With r2SCAN, we obtain for ScNi3C in Pm-3m a nearest neighbours (Ni–C) of 1.92 Å and a nearest neighbours (Sc–Ni) of 2.72 Å.
Calculations on Pt6ZnIn in P4/mmm with r2SCAN yield an energy of formation of -0.39 eV/atom.
With r2SCAN+U, we obtain for Ba2FeHfO6 in Fm-3m a nearest neighbours (Fe–O) of 1.99 Å, a nearest neighbours (Hf–O) of 2.08 Å and a nearest neighbours (Ba–O) of 2.88 Å.
Calculations on Mg12AgIn3 in P4/mmm with r2SCAN yield a permittivity at 633 nm (ε1) of -28 and a permittivity at 633 nm (ε2) of 13.
Calculations on InGeF3 in P21/m with r2SCAN+rVV10 yield a volume of 18.1 Å³/atom.
With r2SCAN, we obtain for monoclinic lanthanum orthophosphate an elastic constant (C44) of 46.8 GPa, an elastic constant (C55) of 44.6 GPa, an elastic constant (C66) of 47.3 GPa, an elastic constant (C15) of -3.0 GPa, an elastic constant (C25) of -16.4 GPa and an elastic constant (C35) of -16.6 GPa.
Calculations on YRh3SiB in P-6m2 with r2SCAN yield a plasma frequency of 4.69 eV, a rms Fermi velocity of 6.38 ×10⁵ m/s, a resistivity times mean free path of 15.8 ×10⁻¹⁶ Ω m², a lowest plasma frequency of 2.79 eV, a highest plasma frequency of 7.11 eV and a resistivity times mean free path along best axis of 7.74 ×10⁻¹⁶ Ω m².
With r2SCAN+rVV10, we obtain for La2GeBi in Cmcm an electrons per atom (filled shells, La 5d) of 2.1, an electrons per atom (filled shells, La 4f) of 0.1, a band centre from the Fermi level (filled shells, La 4f) of -1.51 eV, an electrons per atom (filled shells, Ge 4s) of 1.4, a band centre from the Fermi level (filled shells, Ge 4s) of -8.07 eV and an electrons per atom (filled shells, Ge 4p) of 2.8.